Within AMSET without the carriers' screening of phonons (r2SCAN's bands fitted to HSE06's, with spin-orbit coupling), PdZnO₂ (P4₂/mmc, No. 131) (temperature: 900, bands: hse06, carriers: electrons, doping: 19) is found to have a Seebeck coefficient with 10¹⁹ electrons per cm³ at 900 K by AMSET of -531 μV/K, a peak power factor with electrons at 900 K by AMSET of 10.6 μW/(cm K²), a peak power factor with electrons at 900 K by AMSET along the best axis of 10.9 μW/(cm K²), a ratio of the best axis's peak power factor with electrons at 900 K by AMSET to the worst axis's at that doping of 1.1 and a peak figure of merit with electrons at 900 K for an assumed lattice of 0.71.